* NiAl3 [Pnma], cementite-type structure, axes c < a < b, in shear on (010) along [100], other stresses relaxed: DFT (r2SCAN) true shear stress at a shear strain of 1.4% 0.96 GPa, true shear stress at a shear strain of 3.5% 2.37 GPa, true shear stress at a shear strain of 7% 4.82 GPa, true shear stress at a shear strain of 10.5% 7.40 GPa, true shear stress at a shear strain of 14% 9.58 GPa, true shear stress at a shear strain of 17.5% 11.1 GPa